Simulation summary

## UCo2Ni2Sn (space group Imm2), +1.2% biaxial strain in the (100) plane
DFT-PBEsol results
mean atomic volume: 13.8 Å³ per atom

## NbMnRuGa (space group F-43m), -3% biaxial strain in the (001) plane
MACE-MPA-0 (machine-learned potential) results
mean atomic volume: 14.2 Å³ per atom

## YAuSnS$_{3}$ (space group Cmcm)
DFT-r2SCAN results
mean atomic volume: 24.3 Å³ per atom

## K$_{4}$Ta$_{3}$NbO$_{12}$ (space group Im-3m), +1% biaxial strain in the (111) plane
DFT-r2SCAN results
mean atomic volume: 12.9 Å³ per atom